First-principles data

Formula & Symmetry & System & Method & Result \\
\hline
InAl3As3Sb & P3m1, trigonal & Sb_As (q = 0) (next to 4 Al), 32-atom cell, μi = μi(pure element) & GGA-PBEsol & formation enthalpy 0.61 eV \\
Ta3TiMo2Pt2 & I4mm, tetragonal & - & GGA-PBEsol & cell volume per atom 16.1 Å³ per atom \\
wolframite-type ScNbO4 & - & Ba_Sc, 1 of 4 replaced & PET-OMat-S (machine-learned potential) & substitutional energy 4.75 eV \\
Ba2MgAu3Ge4 & P-4m2 & Si substituting for Ge (site 1 of 3), 1 in 16 & r2SCAN meta-GGA & unit-cell edge length a 4.569 Å; cell parameter along the c axis 11.01 Å; average of the 4 shortest interatomic distances from the doping site 2.561 Å; volumetric strain based on volume per atom -0.314 % \\
MgCdAgCu & F222 & - & DFT-LDA & calculated VBM–CBM gap 0.00 eV \\
(110)-oriented RuCoCu2 surface & P4/mmm, tetragonal & 8.8 Å thick layer & HSE06 hybrid DFT & N(E) within ~0.2 eV of EF 0.373 states/eV per atom; spin polarization P close to the Fermi level -9.42 %; largest on-site spin moment 2.236 μ_B \\
SrB6 & Pm-3m, cubic & Ca_Sr, 1 of 8 replaced & PET-OMat-S (machine-learned potential) & substitutional energy 0.30 eV \\
(001)-oriented WSTe surface & F-43m, cubic & 15.2 Å thick layer & r2SCAN+SOC & calculated VBM–CBM gap 0.00 eV \\